Calculated properties

CoCuAu₂In₂ in C2/m, No. 12 was studied in PET-OMat-S (machine-learned potential), where its energy of mixing from CuAuIn and CoAuIn in the Imma structure equals -14.22 meV/atom.